Nb8Sn [Fmmm] by SevenNet-l3i5 (machine-learned potential) => bulk modulus 165 GPa
HgCdTe2 [No. 115] by PBEsol+D3(BJ) (remark: doubtful: it includes the strain energy of another functional's geometry) => energy of mixing from CdTe and HgTe in the F-43m structure 3.597 meV/atom